Computed values

According to PBEsol on HSE06 geometries, the O vacancy paired with La on the Hf site in hafnon (hafnium silicate) (charge -2, spin 1/2, about Cs symmetry, nucleus: Hf with 8 O at 2.09 to 2.35 Å, 3.54 Å from the atom with the most spin) has a Voronoi atomic spin population ρ of 0.002 electrons.
At the hybrid DFT (HSE06) level, Mg on B's site next to Si on B's site in BN (space group F-43m) (charge +1, spin 1/2, about Cs symmetry, nucleus: Si with 4 N at 1.65 to 1.69 Å, part of the defect, 4.29 Å from the atom with the most spin) shows a Voronoi atomic spin population ρ of 0.001 electrons, a local p-channel spin population (PAW-sphere projection) of 0.001 electrons and an atomic d spin population ρ_d (PAW sphere) of 0.001 electrons.
According to DD-PBE0 on HSE06 geometries, Hf on the Y site paired with F on the O site in cubic yttrium oxide (space group Ia3̄) (charge -2, spin 1, on the Y site with 6 O at a mean 2.28 Å, about C1 symmetry, nucleus: Y with 6 O at 2.23 to 2.39 Å, 3.8 Å from the atom with the most spin) has a Voronoi atomic spin population ρ of 0.140 electrons.
According to DD-PBE0 on HSE06 geometries, Cd on Sn's site in rutile SnO2 (space group P42/mnm) (charge +1, spin 3/2, about C1 symmetry, nucleus: Sn with 6 O at 2.01 to 2.11 Å, 2.11 Å from the atom with the most spin, mean of 2 alike) has a Voronoi atomic spin population ρ of -0.007 electrons.
According to hybrid DFT (HSE06), Ru on the Si site in 4H-silicon carbide (4H polytype, charge -1, spin 1/2, on the hexagonal site of Si, about Cs symmetry, nucleus: Ru with 4 C at 2.00 to 2.07 Å, part of the defect and with the most spin) has a Voronoi atomic spin population ρ of 0.462 electrons, a l = 0 projected spin population in the atom's PAW sphere of 0.002 electrons, a local p-channel spin population (PAW-sphere projection) of 0.030 electrons and an atomic d spin population ρ_d (PAW sphere) of 0.351 electrons.
At the r²SCAN on HSE06 geometries level, Sc on Hf's site next to interstitial H in monoclinic HfO2 (space group P21/c) (charge -1, spin 1/2, about C1 symmetry, nucleus: Hf with 7 O at 2.09 to 2.24 Å and 1 H at 2.35 Å, with the most spin) (remark: this charge is never the stable one) shows a Voronoi atomic spin population ρ of 0.176 electrons.
According to r²SCAN on HSE06 geometries, substitutional Zn in carbon (space group Fd3̄m) (charge +1, spin 3/2, about Td symmetry, nucleus: C with 4 C at 1.53 to 1.54 Å, 3.72 Å from the atom with the most spin, mean of 12 alike) has a Voronoi atomic spin population ρ of 0.010 electrons.
According to r²SCAN on HSE06 geometries, Os on Zr's site in monoclinic ZrO2 (space group P21/c) (charge +1, spin 3/2, about C1 symmetry, nucleus: Zr with 7 O at 2.04 to 2.25 Å, 3.22 Å from the atom with the most spin) has a Voronoi atomic spin population ρ of 0.004 electrons.
At the DD-PBE0 on HSE06 geometries level, Bi on the Si site in sinoite (disilicon dinitride oxide) (charge -2, spin 1/2, about C1 symmetry, nucleus: Bi with 1 O at 2.08 Å and 1 N at 2.24 Å, part of the defect and with the most spin) (remark: this charge is never the stable one) shows a Voronoi atomic spin population ρ of 0.551 electrons.
According to r²SCAN on HSE06 geometries, Ga on P's site in zinc-blende InP (space group F-43m) (charge -1, spin 1/2, about C1 symmetry, nucleus: In with 1 Ga at 2.55 Å and 3 P at 2.57 to 2.62 Å, 2.55 Å from the atom with the most spin) has a Voronoi atomic spin population ρ of 0.045 electrons.
According to r²SCAN on HSE06 geometries, Cu in an interstitial position in diamond cubic silicon (charge 0, spin 1/2, about Td symmetry, nucleus: Si with 4 Si at 2.36 Å, 7.09 Å from the atom with the most spin, mean of 4 alike) (remark: probably depends on the cell's size) has a Voronoi atomic spin population ρ of 0.002 electrons.
According to DD-PBE0 on HSE06 geometries, Ge on Al's site next to Ti on Al's site in wurtzite AlN (space group P63mc) (charge -1, spin 1/2, about Cs symmetry, nucleus: Ti with 4 N at 1.88 to 2.20 Å and 1 Ge at 2.62 Å, part of the defect and with the most spin) has a Voronoi atomic spin population ρ of 0.843 electrons.